First-principles data

BeGeP2 (I-42d, #122) by DFT-HSE06 -> calculated band gap 1.61 eV
AuScTe2 (P-3m1, #164) by r2SCAN+rVV10 -> magnetic moment per atom 0.00 μB per atom